Calculated properties

ωB97M-V//ωB97X-D3(BJ) run on gas-phase dissociation SiH2(py) → SiH2 + pyridine, py: pyridine (remark: not checked against measurements) finished: bond dissociation energy at 0 K = 1.24 eV
r2SCAN+rVV10 run on P at the Se site of a free-standing 2H-phase Janus WSSe monolayer finished: most stable charge with Fermi level in mid gap = -1 e